Task: estimate the r²SCAN+rVV10 result for orthorhombic C8N6Zn in Pmna.
Answer: ρ_calc 2.00 g/cm3, decomposition energy (negative if stable) 439 meV per atom and cohesive energy Ec 5.76 eV per atom

Task: estimate the DFT (r2SCAN) result for Sr2Ti2O5 in P42/mmc.
Answer: ρ_calc 4.87 g/cm3, decomposition energy (negative if stable) 35 meV per atom, cohesive energy Ec 6.22 eV per atom and density of states at the Fermi level 0.28 per eV per atom

Task: estimate the DFT (r2SCAN) result for Y5NiPb3 in P63/mcm.
Answer: ρ_calc 7.68 g/cm3, decomposition energy (negative if stable) 20 meV per atom, cohesive energy Ec 4.42 eV per atom and density of states at the Fermi level 0.74 per eV per atom

Task: estimate the DFT (r2SCAN) result for monoclinic MgN2O3Ta2 in C2/m.
Answer: ρ_calc 8.03 g/cm3

Q: What does DFT (r2SCAN) give for cubic Au3TaTe4 in P-43m?
A: The ρ_calc is 8.56 g/cm3, the decomposition energy (negative if stable) is -37 meV per atom and the cohesive energy Ec is 3.66 eV per atom.

Task: estimate the LAK result for BeSiAsP in Pmm2.
Answer: ρ_calc 3.28 g/cm3

Task: estimate the r²SCAN+U result for rhombohedral CrFeLi2O4 in R-3m.
Answer: ρ_calc 4.31 g/cm3 and decomposition energy (negative if stable) 19 meV per atom

Task: estimate the vdW-DF-cx result for orthorhombic BaCdSTe in Cmc2_1.
Answer: ρ_calc 5.60 g/cm3

Task: estimate the r²SCAN+rVV10 result for orthorhombic CCaClNS in Pnma.
Answer: ρ_calc 2.37 g/cm3, decomposition energy (negative if stable) 145 meV per atom and cohesive energy Ec 5.03 eV per atom

Task: estimate the r²SCAN+rVV10 result for trigonal Cl6NZr4 in P-3m1.
Answer: ρ_calc 4.50 g/cm3, decomposition energy (negative if stable) 1 meV per atom, cohesive energy Ec 5.36 eV per atom and density of states at the Fermi level 0.09 per eV per atom

Q: What does r²SCAN+rVV10 give for orthorhombic AgBaLuSe3 in Cmcm?
A: The ρ_calc is 6.99 g/cm3, the decomposition energy (negative if stable) is -7 meV per atom and the cohesive energy Ec is 4.77 eV per atom.

Q: What does r²SCAN+rVV10 give for orthorhombic O3PbZr in Pnma?
A: The ρ_calc is 8.22 g/cm3, the decomposition energy (negative if stable) is 35 meV per atom and the cohesive energy Ec is 6.28 eV per atom.
Experiment gives O3PbZr (Pbam) a density of 8.3 g/cm³.